Q: What does r²SCAN give for V_S⁰ in In₂STe₂ (Cm, No. 8) (35-atom simulation cell, with respect to the elemental phases)?
A: The defect formation energy is 1.38 eV.

Task: estimate the r2SCAN+SOC result for Hf_Sr in PdSr₂Ba (Cmcm, No. 63) (1 out of 12) (remark: doubtful: it includes the strain energy of another functional's geometry).
Answer: energy of substitution 1.45 eV

Task: estimate the optB88-vdW result for Ga_Si in epsilon-FeSi-type nickel monosilicide (25% Ga-doped).
Answer: density of states within about 0.4 eV of the Fermi energy 0.330 states/eV per atom

Q: What does r2SCAN+rVV10 give for ruthenia (Pa3̄, No. 205)?
A: The density of states within about 0.4 eV of the Fermi energy is 0.513 states/eV per atom.

Q: What does HSE give for Bᵢ⁰ in AlAg₇ (P1̄, No. 2) (24 atoms/cell)?
A: The density of states within about 0.4 eV of the Fermi energy is 0.214 states/eV per atom.

Task: estimate the r²SCAN result for Lu substituting for Sr in SrWO4 (C2/c) (1 in 4).
Answer: total magnetization of the cell 1 μB

Task: estimate the HLE17 result for C_N (6-fold site) in magnesium boronitride (P4/mmm, No. 123) (1 out of 24).
Answer: calculated width of the largest electronic gap close to E_F 0.512 eV and calculated E_LUMO − E_HOMO 0.000 eV

Task: estimate the r2SCAN+SOC result for v_W⁰ (site 1 of 3) in W₃VCN₃ (P3m1, No. 156) (32-atom simulation cell, with respect to the elemental phases).
Answer: defect formation energy 2.06 eV

Task: estimate the PET-OMat-S (machine-learned potential) result for the (010) surface of LaYIrGa (Amm2) (6.2 Å film).
Answer: surface energy σ 0.85 J m-2

Task: estimate the BEEF-vdW result for Al_Mn (9-fold site) in Mn₂Ca₂O₂SSe (P1, No. 1) (1 out of 8).
Answer: total magnetization of the cell 4 μB and largest local spin magnetic moment μ_spin 4.212 μB

Q: What does r2SCAN+rVV10 give for the (112̄0) face of VMnInF₆ (P312, No. 149) (8.2 Å slab)?
A: The total magnetic moment per atom is 0.78 μB/atom.

Task: estimate the PET-MAD-S 1.6 (machine-learned potential) result for the (110) face of Pt₅Ge (C2/m, No. 12) (4.5 Å slab).
Answer: surface energy σ 1.60 J m-2